formula; space group; case; method; result
RhAl; Pm3̄m; I at a vacancy trap on the Al sublattice, I next to 8 Rh and 6 Al; r²SCAN; "ħω_min of the three I normal modes (frozen host) 17 meV; ħω_2 of I in the frozen host (ω_1 ≤ ω_2 ≤ ω_3) 17 meV; highest I vibrational frequency ħω in the rigid-lattice approximation 17 meV"
TiC; Fm3̄m; I interstitial migration, at rest I takes a site of C and pushes that atom out, at the highest saddle for diffusion in three dimensions, I next to 4 Ti and 4 C, host Ti/C displaced off the lattice sites; r²SCAN; "lower vibrational energy ħω of I perpendicular to the migration path (host atoms fixed) 21 meV; ħω of I (stiffer of two modes perpendicular to the path, fixed host) 43 meV"